Calculated properties

Na2ZnS2 in Ibam, (110) surface, ending in Na over S, from the bulk band edges by DFT-r2SCAN -> EA 0.99 eV
(1 0 0) monoclinic C1 Ca5 O11 Si2 surface in P21/c, a half-occupied layer of Ca termination above O, O, C, 2 O, O, Ca, Si, Ca, 2 O, 2 O, Ca, Si, Ca, O, 2 O, C, O, O, 2 Ca and O, from the bulk band edges by DFT-r2SCAN -> EA -1.09 eV
(1 0 2) tetragonal Ag1 F1 Se1 Sr1 surface in P4/nmm, AgF termination above Se, from the bulk band edges by DFT-HSE06 -> EA 2.84 eV
(0 0 1) monoclinic Cs2 F12 K1 Mn3 surface in C2/c, a half-occupied layer of K termination above Cs, from the bulk band edges by DFT-HSE06 -> EA 2.49 eV
La3Os2O10 in C2/m, (001) surface, ending in Os over 2 O, O, O, 2 La, O, O, 2 O, Os and O, from the bulk band edges by DFT-r2SCAN -> EA 5.99 eV
Sr2BN2Cl in Pnma, (100) surface, ending in Cl over Sr, from the bulk band edges by DFT-r2SCAN -> EA 1.01 eV
(10-14) rhombohedral Lu1 Se2 Tl1 surface in R-3m, Se termination above TlLu, from the bulk band edges by DFT-HSE06 -> EA 2.76 eV
(0 1 0) monoclinic Ca1 Ga2 Mg2 N4 surface in Cm, Ca1 Ga2 Mg2 N4 termination above Ca1 Ga2 Mg2 N4, from the bulk band edges by DFT-HSE06 -> EA 2.32 eV